Zr5SnSi2 (I4/mcm) / DFT-PBEsol / density of states within about 0.4 eV of the Fermi level: 0.964 states/eV per atom
MnPdSb4 (P2/m), spins parallel / DFT (LDA) / density of states within about 0.4 eV of the Fermi level: 0.518 states/eV per atom / largest spin moment on one atom: 0.003 μB